{"compound": "interstitial Li in amorphous HfAl2O5", "system": "q = +1, mean over supercells", "method": "DD-PBE0 on r2SCAN geometries", "remark": "not checked against measurements; a learned potential made the glass", "effective migration barrier over 10 Å, measured from the lowest site [eV]": 1.91}
{"compound": "an O vacancy with added 2 F near the interface of HfO2/SiO2 on Si(001) (model 2)", "system": "0.0 Å into the Si from interface 1, the upper (001) face of Si against SiO2", "method": "HSE06", "remark": "one site in one model; shallow levels aren't counted", "equilibrium charge state for any Fermi level position in the Si gap [e]": 0.00}
{"compound": "180-degree domain wall lying in (010) in ferroelectric Pca21 HfO2", "system": "tetragonal mode not reversed, polar layers unshifted, strain ⊥ P: 0% along a, -3% along b", "method": "LDA on r2SCAN+rVV10 geometries", "remark": "not checked against measurements; may be far too low, as this method favours a form midway through the step", "barrier for the whole wall to move one step, with oxygen staying in its cation tetrahedron [mJ/m²]": 72.1}
{"compound": "hafnon (HfSiO4)", "system": "point defect Co_Hf, charge -2, spin 3/2, about Cs symmetry, nucleus: O with 1 Si at 1.60 Å, 1 Co at 2.05 Å and 1 Hf at 2.16 Å, 2.05 Å from the atom with the most spin", "method": "r2SCAN on HSE06 geometries", "site spin magnetisation (Voronoi-cell integration) [electrons]": 0.036}
{"compound": "solution-phase equilibrium [Mg(C6H5O2)(H2O)4]⁺ ⇄ [Mg(C6H4O2)(H2O)4] + H⁺ (solvent: water)", "system": "ligand, in any protonation state: catecholate", "method": "PBE0-D3(BJ)/SMD//B3LYP-D4 with 12 explicit outer waters", "remark": "the same calculation in ωB97M-V/SMD missed its lab check; the method's mean absolute error on like measurements is 2.2 log units", "acid ionization constant (pK_a) at 25 °C": 5.7}
{"compound": "Au/Ag(111) (single adatom, 1.5% biaxial compression)", "method": "r2SCAN+rVV10", "shortest distance to an Ag atom at the transition state of the lowest-barrier hop [angstrom]": 2.64, "transition-state height above the clean surface's topmost atom, for the lowest-barrier hop [angstrom]": 2.06, "QTAIM (Bader) charge at the saddle point of the lowest-barrier hop [e]": -0.31, "abs(ms) of the adatom from Hirshfeld partitioning, saddle point of the lowest-barrier hop [μ_B]": 0.00}
{"compound": "gaseous ScCl3(NHMe2)", "system": "name: trichloro(dimethylamine)scandium", "method": "binary-encounter-Bethe (BEB) theory on G0W0 levels//ωB97X-D3(BJ)", "remark": "not checked against measurements", "electron collisional ionisation rate coefficient in a Maxwellian plasma with kT_e = 2 eV [m³/s]": 4.4e-16, "electron collisional ionisation rate coefficient in a Maxwellian plasma with kT_e = 3 eV [m³/s]": 4.2e-15, "electron collisional ionisation rate coefficient in a Maxwellian plasma with kT_e = 5 eV [m³/s]": 2.9e-14, "electron collisional ionisation rate coefficient in a Maxwellian plasma with kT_e = 10 eV [m³/s]": 1.6e-13}
{"compound": "Al2SiO5 in non-crystalline form", "system": "reaction Al-O + HBr → Al-Br + H-O of one molecule with one Al-O bond, one scissile bond of 1.92 Å chosen for a low-energy transition state and product, 5 O around the attacked Al, 3 Al around the leaving O at 124° and 127° to the scissile bond", "method": "rev-vdW-DF2 on r2SCAN+rVV10 geometries", "remark": "the same calculation in r2SCAN+rVV10 missed its lab check on reaction energies; a learned potential made the glass; other bonds change too; the search is unsure in glasses with a metal", "reaction energy relative to the gas-phase molecule and the pristine glass (negative = exothermic) [eV]": -0.63}
{"compound": "ZrC", "space_group": "#225", "system": "point defect Fe_C", "method": "PBEsol on r2SCAN geometries", "remark": "not checked against measurements", "solution energy of Fe relative to bulk Fe and diamond [eV]": 5.37}
{"compound": "Aurivillius-phase Ta2Bi2SrO9", "space_group": "#36", "system": "point defect F_i", "method": "r2SCAN with HSE06 band edges", "remark": "a lower state may be missing; the host's gap is unsure; the carriers probably lie mostly on the host's atoms; the guest may have taken a host atom's site", "(+4/+3) level relative to the valence band maximum [eV]": 0.98, "(+4/+3) level's depth below the conduction band minimum [eV]": 2.79, "(+3/+1) level relative to the valence band maximum [eV]": 0.99, "(+3/+1) level's depth below the conduction band minimum [eV]": 2.78, "(+1/-1) level relative to the valence band maximum [eV]": 1.58, "(+1/-1) level's depth below the conduction band minimum [eV]": 2.19}
{"compound": "SnBaO3", "space_group": "#221", "system": "(110) face, cubic perovskite structure, 17.5 Å slab, relaxed in the 1×1 cell, a cut that shares one atomic plane's atoms between the two sides, with O outermost on both sides, for the O atom 2.43 Å below the outermost atom", "method": "r2SCAN", "remark": "may depend on the slab's thickness", "atomic displacement along the outward surface normal from the bulk-truncated position [angstrom]": 0.21, "lateral atomic relaxation from the bulk-truncated position [angstrom]": 0.17, "Bader charge [e]": -1.35, "shortest oxygen-tin distance [angstrom]": 2.052}
{"compound": "Zr", "space_group": "#194", "system": "Bi diffusion by exchange with a vacancy, Zr-site substitutional–vacancy pair, vacancy also on the Zr site", "method": "optB86b-vdW on r2SCAN geometries", "remark": "the same calculation in r2SCAN missed its lab check on differences between solutes", "diffusion activation energy at the equilibrium vacancy concentration [eV]": 2.62, "activation energy for diffusion with a frozen-in vacancy concentration [eV]": 0.46}
{"compound": "structurally amorphous Ni36Al24C40", "system": "quenched from the melt", "method": "PBEsol", "remark": "some light atoms bonded to each other; not fully relaxed; a learned potential made the glass", "shortest d(Al–Al) [angstrom]": 2.59, "d_min(Al–Ni) [angstrom]": 2.24, "d_min(Al–C) [angstrom]": 1.95, "shortest d(Ni–Ni) [angstrom]": 2.33, "d_min(Ni–C) [angstrom]": 1.77, "shortest d(C–C) [angstrom]": 1.27}
{"compound": "Sn in fcc Ir (at the Σ7 (321)[-111] STGB)", "system": "substitutional (Ir replaced), solute loading 1.21 atoms per nm²", "method": "LAK + Landauer transport", "remark": "the same calculation in r2SCAN missed its lab check on pure metals' clean boundaries; may not be converged", "increase in resistance-area product over the clean boundary [fΩ m²]": -0.003, "area-specific resistance [fΩ m²]": 0.813, "average probability of electron reflection [%]": 61.6, "Landauer conductance per unit area [×10¹⁵ S/m²]": 0.7571}
{"compound": "amorphous InGaZnO4 with 6.9 × 10¹⁴ OH groups/cm²", "system": "reaction OH* + NH3 → NH2* + H2O (surface group's replacement), computational cell spanning 1.16 nm^2", "method": "rev-vdW-DF2//r2SCAN+rVV10", "remark": "not checked against measurements; one patch of a glass that a learned potential made", "binding energy of the reactant to the surface (negative if bound) [eV]": -0.94, "energy of the separated products relative to the separated reactants [eV]": 0.26, "energy of the adsorbed products relative to the separated reactants, prior to desorption [eV]": -0.71, "desorption energy of the gas-phase product [eV]": 0.97}
{"compound": "TaB2", "space_group": "#191", "system": "Be diffusion by exchange with a vacancy, Ta-site substitutional–vacancy pair, vacancy also on the Ta site", "method": "r2SCAN", "net atomic charge of Be from Bader analysis, lowest-energy state [e]": 1.65, "m_Be, lowest-energy state [μ_B]": 0, "ΔV_rel (ground state) [Å^3]": -5.5, "nearest beryllium-boron separation in the lowest-energy state [angstrom]": 1.87}
{"compound": "tellurium-doped AlP (F-43m) with a dopant concentration of 3.8×10²⁰ atoms/cm³ (1.56% of the phosphorus replaced)", "system": "periodically doped with neutral impurities, r2SCAN cell parameters from before doping, excluding SOC", "method": "TASK on r2SCAN geometries", "remark": "not checked against measurements", "Fermi level position above the CBM [eV]": 0.227}
{"compound": "interstitial Co in amorphous HfAl2O5", "system": "charge q = -1, EF − E_VBM = Eg/2, mean of the per-cell minimum-energy sites", "method": "r2SCAN+rVV10 on r2SCAN geometries", "remark": "not checked against measurements; a learned potential made the glass; the glass settled further in some cells", "solution energy referenced to bulk Co [eV]": 3.96, "solution energy referenced to the isolated Co atom [eV]": -0.93}
{"compound": "baddeleyite (ZrO2)", "system": "C_O–Nb_Zr, charge 0, spin 1/2, on the O site with 4 Zr at a mean 2.21 Å, about C1 symmetry, nucleus: O with 3 Zr at 2.15 to 2.27 Å and 1 Nb at 2.23 Å, 2.54 Å from the atom with the most spin", "method": "PBEsol on HSE06 geometries", "remark": "this charge is never the stable one", "¹⁷O hyperfine coupling (Axx + Ayy + Azz)/3 [MHz]": -19.0, "anisotropic ¹⁷O hyperfine coupling constant b (A∥ = a + 2b) [MHz]": -10.9, "¹⁷O CQ [MHz]": -1.80, "site spin magnetisation (Voronoi-cell integration) [electrons]": 0.070}
{"compound": "A-type La2O3", "system": "vanadium substituting for La, charge +1, spin 1/2, about Cs symmetry, nucleus: La with 7 O at 2.36 to 2.64 Å, 4.0 Å from the atom with the most spin, mean of 2 alike", "method": "HSE06", "site spin magnetisation (Voronoi-cell integration) [electrons]": 0.000}
{"compound": "α-AlF3(01-12) at its sixfold site", "system": "ligand transfer F* + HI → I* + HF, which hands I to a top Al atom (originally bonded to 6 F), 1.92 nm² cell", "method": "rev-vdW-DF2//r2SCAN+rVV10", "remark": "not checked against measurements", "adsorption energy E_ads prior to reaction, with negative values for exothermic adsorption [eV]": -0.70, "net reaction energy including product desorption, relative to the separated reactants [eV]": 0.51, "ΔE_rxn (separated reactants → adsorbed products, before desorption) [eV]": -0.88, "product desorption energy [eV]": 1.39}
{"compound": "gas-phase ligand exchange Ir(Me-amd)(CO)2 + Zn(C2H5)2 → Ir(C2H5)(CO)2 + Zn(Me-amd)(C2H5)", "system": "Me-amd: N,N'-dimethylacetamidinate", "method": "ωB97M-V//ωB97X-D3(BJ)", "remark": "not checked against measurements", "enthalpy of reaction at 298 K [kJ mol⁻¹]": 50.8, "Gibbs free energy of reaction at 100 °C and 1 bar [kJ mol⁻¹]": 52.8, "Gibbs free energy of reaction at 200 °C and 1 bar [kJ mol⁻¹]": 52.6, "Gibbs free energy of reaction at 300 °C and 1 bar [kJ mol⁻¹]": 52.2, "Gibbs free energy of reaction at 400 °C and 1 bar [kJ mol⁻¹]": 51.6}
{"compound": "hydroxylated α-cristobalite SiO2(101) (single silanols, 4.9 OH/nm²)", "system": "band of the bend of OH bonded to Si (mixed with the Si-O stretch of OH bonded to Si; motion of the slab's own bonds; the 3rd highest in wavenumber of 3 such; one mode per cell) at the reacting site after the step Hf-O-H* + ZnEt2 → Hf-O-ZnEt* + C2H6 (earlier: HfCl4 binds at O-H and loses Cl as HCl, then H2O replaces the grafted group's Cl with OH, releasing HCl (three times)), slab model with a cell area of 1.6 nm²", "method": "r2SCAN+rVV10", "remark": "the product may have lower forms", "portion of the band attributable to the stated motion [%]": 62}
{"compound": "reaction Ru(Me-amd)2* → Ru(CH3NC(CH3)NCH2)(Me-amd)* + H* on Al/Ru-terminated RuAl(110)", "system": "Me-amd: N,N'-dimethylacetamidinate", "method": "harmonic transition-state theory on optB88-vdW//rev-vdW-DF2", "remark": "the same calculation in rev-vdW-DF2 missed its lab check on barriers", "log10 of the forward rate constant in s⁻¹ at 200 °C": 6.6, "log10 of the forward rate constant in s⁻¹ at 300 °C": 7.7, "log10 of the forward rate constant in s⁻¹ at 400 °C": 8.5, "log10 of the site-normalized backward rate constant in s⁻¹ at unit coverages, 300 °C": 4.9}